{"formula": "O6 Si2 Ti1", "sg": "Pbca, No. 61", "xc": "hybrid DFT (HSE06)", "calculated smallest direct gap [eV]": 5.23, "calculated Eg (with SOC) [eV]": 5.18}
{"formula": "promethium(III) chloride (PmCl3)", "sg": "P63/mmc, No. 194", "xc": "hybrid DFT (HSE06)", "remark": "4f levels left out", "calculated smallest direct gap [eV]": 4.41}
{"formula": "Na3VF6", "sg": "P21/c", "xc": "hybrid DFT (HSE06)", "calculated smallest direct gap [eV]": 3.72}
{"formula": "Am1 K1 O8 S2", "sg": "P-1, No. 2", "xc": "hybrid DFT (HSE06)", "calculated smallest direct gap [eV]": 3.47}
{"formula": "NpZn3As3", "sg": "R-3", "xc": "hybrid DFT (HSE06)", "calculated smallest direct gap [eV]": 1.21}
{"formula": "Ag1 As1 O3", "sg": "C2/m, No. 12", "xc": "hybrid DFT (HSE06)", "calculated smallest direct gap [eV]": 1.99, "calculated Eg (with SOC) [eV]": 1.96}
{"formula": "V2O3F3", "sg": "P1", "xc": "r2SCAN+U", "calculated smallest direct gap [eV]": 1.21}
{"formula": "K2 Li1 O4 Pa1", "sg": "P2/m, No. 10", "xc": "hybrid DFT (HSE06)", "calculated smallest direct gap [eV]": 5.11, "calculated Eg (with SOC) [eV]": 4.86, "calculated lowest direct energy gap with spin–orbit effects [eV]": 4.96}